monoclinic yttrium iron chromium oxide (Y$_{2}$FeCrO$_{6}$) in P2$_{1}$/c, No. 14, T/K = 600 by r²SCAN+U -> lattice thermal conductivity along the a axis within a single 100 nm grain 2.7 W/(m·K), b-axis lattice thermal conductivity of a single 100 nm grain 2.7 W/(m·K), lattice thermal conductivity along the c axis within a single 100 nm grain 2.8 W/(m·K)
tetragonal cadmium zinc sulfide (CdZnS$_{2}$) in P-4m2, No. 115, electrons as charge carriers by HSE06 + spin-orbit coupling -> thermopower S with 1e+18 carriers/cm³ at 600 K -370 μV/K, thermopower S with 1e+19 carriers/cm³ at 600 K -184 μV/K, thermopower S with 1e+20 carriers/cm³ at 600 K -57 μV/K
monoclinic La$_{5}$O$_{2}$NS$_{4}$ in C2/m, No. 12, electrons as charge carriers by r²SCAN + spin-orbit coupling -> thermopower S with 1e+18 carriers/cm³ at 300 K -538 μV/K, thermopower S with 1e+19 carriers/cm³ at 300 K -342 μV/K, thermopower S with 1e+20 carriers/cm³ at 300 K -164 μV/K, thermopower S with 1e+21 carriers/cm³ at 300 K -44 μV/K
monoclinic AgTaO$_{2}$F$_{2}$ in P2$_{1}$/m, No. 11 by DFT-r2SCAN (remark: without LO-TO splitting) -> maximum zone-center phonon frequency (no LO-TO splitting) 900 cm-1